formula & symmetry & case & theory & remark & result \\
\hline
ZnPS3 & C2/m, no. 12 & atomically thin sheet, 2-layer & DFT (LDA) & - & average electron effective mass 0.23 m_0 \\
chalcopyrite copper aluminum disulfide & I-42d, no. 122 & (1 1 0) surface plane, thickness t = 9.4 Å & DFT-PBE & - & E_vac − E_CBM 4.0 eV \\
Ni6Al5In4 & R3 & - & DFT-PBEsol & - & density of states N(E) averaged over approximately EF ± 0.4 eV 0.316 states/eV per atom \\
Be2Ir4GaAl & R-3m, no. 166 & - & DFT-r2SCAN & - & density of states N(E) averaged over approximately EF ± 0.4 eV 0.270 states/eV per atom \\
Ga4TeSe2S & P3m1, no. 156 & substitutional I impurity at the Te site (I_Te), sublattice concentration 1/4 & PET-OMat-S+D3(BJ) (machine-learned potential) & - & energy of substitution -0.1 eV \\
MgZn2S3 & P3m1, no. 156 & neutral vacant Mg site (Va_Mg) (site 1 of 2), periodic cell with 36 atoms & DFT-PBE & doubtful: the moment doesn't fit the electron count, so bands are partly filled on this k-mesh & total magnetic moment per cell 1.248 μB; highest spin moment of any atom 0.159 μB \\
TiPtSiGe & Pmn21 & (100) surface, 7.2 Å film & DFT-PBEsol & - & vacuum work function 4.5 eV \\
L10-ordered MnGa & - & (1 1 0) surface plane, thickness t = 7.7 Å & DFT-PBE & - & vacuum work function 4.5 eV \\